With r²SCAN, we obtain for copper silver sulfide (CuAgS3) in No. 5 a mean distance between the S site and its first-shell neighbors of 2.337 Å.
Calculations on Pb2S3 in P21/c with HSE06 yield a mean distance between the S site and its first-shell neighbors of 2.703 Å.
With HSE06, we obtain for Mg2PbZnS4 in Pm a mean distance between the S site and its first-shell neighbors of 2.511 Å.
Calculations on TaWS5 in C2/c with r²SCAN yield a mean distance between the S site and its first-shell neighbors of 2.399 Å.
With r2SCAN+D3(BJ), we obtain for C12H16CdN2S8 in C2/m a mean distance between the S site and its first-shell neighbors of 1.474 Å.
Calculations on CaSF in C2/m with HSE06 yield a mean distance between the S site and its first-shell neighbors of 2.064 Å.
With r²SCAN, we obtain for MgS3Si in No. 15 a mean distance between the S site and its first-shell neighbors of 2.136 Å.
Calculations on C5H6N4S in No. 4 with HSE06+D3 yield a mean distance between the S site and its first-shell neighbors of 1.685 Å.
With r2SCAN+D3(BJ), we obtain for Bi2In2S9Sb2 in No. 12 a mean distance between the S site and its first-shell neighbors of 2.762 Å.